{"compound": "carbon", "space_group": "Fd-3m", "system": "undissociated screw dislocation, Burgers vector 1/2⟨110⟩, line along ⟨110⟩, core structure: glide set, reconstructed with a double period, dipole array with cores 12 Å apart", "method": "r²SCAN", "remark": "not checked against measurements", "minimum C-C bond length in the core [Å]": 1.44, "maximum C–C bond length at the dislocation core [Å]": 1.81}